Simulation summary

Calculations on the reaction Ru(EtCp)2 → C14H17Ru* + H* (by C-H scission, on the surface's metal atoms; Ru(EtCp)2 = bis(ethylcyclopentadienyl)ruthenium) at a full inhibitor layer of (dimethylamino)dimethyl(octyl)silane (bound by SiMe2(nOct)(NMe2) → SiC12H28N* + ½ H2; 1.1 per nm²) on bare TiN(100) (1.78 nm² cell, gas at 10 Pa) with transition-state theory on rev-vdW-DF2//r2SCAN+rVV10 (remark: not checked against measurements; with estimated vibrations) yield a log10 kr (reverse reaction, kr in s⁻¹) at 250 °C of 12.1 and a log10 of the reaction probability per impingement at T = 250 °C of -16.7.
With transition-state theory on optB88-vdW//r2SCAN+rVV10, we obtain for the reaction C3H9Si* → CH3* + C2H6Si* at a full inhibitor layer of chlorotrimethylsilane (bound by SiMe3Cl → SiC3H9* + Cl*; 2.0 per nm²) on Mo (110), bare (lateral cell area: 1.54 nm²) (remark: r2SCAN+rVV10 missed its lab check on layers' densities and losses; the products may lie far above their lowest places; with estimated vibrations) a log10 kr (reverse reaction, kr in s⁻¹) at 250 °C of 9.7.